Calculations on an O atom (in C2H6AlO; bonded to H and Al; accepting an H bond from O) of the adsorbed product of the step O-AlEt2* + H2O → O-AlEt(OH)* + C2H6 (earlier: AlEt3 monomer binds at O-H and loses Et as C2H6) on hydroxylated α-cristobalite SiO₂(101) (single silanols, 4.9 OH/nm²) (0.61 nm⁻² coverage) with PBEsol ΔSCF on r2SCAN+rVV10 geometries (remark: not checked against measurements; the product may have lower forms) yield a core-level O 1s binding-energy shift (relative to O bonded to 2 H in gaseous H2O) of -2.21 eV.
Calculations on an In atom (neighbours O at 2.08, 2.14, 2.18, 2.19 and 2.27 Å; H at 1.90 Å; nearest metal Ga at 2.98 Å; 1.9 Å from the defect) at an O vacancy holding two H (charge 0; as two H on metals; the missing O was bonded to 3 In and 1 Zn; nearest metals In at 1.8 Å, Zn at 2.0 Å, In at 2.2 Å, In at 2.6 Å and Ga at 3.5 Å) in InGaZnO₄ in the amorphous phase with r²SCAN (remark: such values missed their lab check, which had only other elements; a learned potential made the glass; includes a lasting rearrangement of the glass) yield a quadrupole coupling C_Q of ¹¹⁵In of -154 MHz and a field-gradient asymmetry η of 0.63.